{"compound": "bare Ru(0001) surface", "system": "reaction [C6H5O3P]H* + Ru(EtCp)2 → [C6H5O3P]Ru(EtCp)* + EtCpH (Ru(EtCp)2 = bis(ethylcyclopentadienyl)ruthenium) at a full inhibitor layer of phenylphosphonic acid (bound by PhPO3H2 → PC6H6O3* + ½ H2; 1.9 per nm²), 1.57 nm² cell, gas at 10 Pa", "method": "transition-state theory on rev-vdW-DF2//r²SCAN+rVV10", "remark": "not checked against measurements; from a constrained structure, not a true saddle; with estimated vibrations", "Arrhenius activation energy of the reaction from the adsorbed state at 250 °C [eV]": 0.79, "log10(k/s⁻¹) from the adsorbed state at 250 °C": 5.2, "lg(k_rev/s⁻¹), T = 250 °C": 8.8, "lg(rf / s⁻¹) per site, reverse reaction excluded, T = 250 °C": 0.0}
{"compound": "amorphous Si3N4 with 4.3 NH2 and 4.3 NH per nm²", "system": "bis(hexafluoroacetylacetonato)copper adsorbed, 2.33 nm² cell, gas at 10 Pa", "method": "transition-state theory on rev-vdW-DF2//r²SCAN+rVV10", "remark": "not checked against measurements; a lower, reacted state exists; one patch of a glass that a learned potential made; the slab has a lower form", "log10 of the equilibrium fractional coverage by the intact molecule at 250 °C, ignoring reactions": -2.9}
{"compound": "bare TiN(100) surface", "system": "(ethylcyclopentadienyl)(pyrrolyl)ruthenium adsorbed, 1.16 nm² cell", "method": "optB88-vdW//r²SCAN+rVV10", "remark": "not checked against measurements; a lower, reacted state exists", "molecular adsorption energy (negative if bound) [eV]": -1.66}
{"compound": "(101)-oriented α-cristobalite SiO₂ capped with 4.9 OCH₃ per nm² of surface", "system": "reaction OMe* + HfCl4 → Cl* + HfCl3(OMe), 1.63 nm² cell, gas at 10 Pa", "method": "transition-state theory on optB88-vdW//r²SCAN+rVV10", "remark": "r2SCAN+rVV10 missed its lab check on sticking probabilities", "log10 of net reaction events per site per second at 150 °C, disregarding competing reactions": -6.6, "log10 of net reaction events per site per second at 250 °C, disregarding competing reactions": -5.7, "log10 of net reaction events per site per second at 350 °C, disregarding competing reactions": -5.1, "log10 of net reaction events per site per second at 450 °C, disregarding competing reactions": -4.6}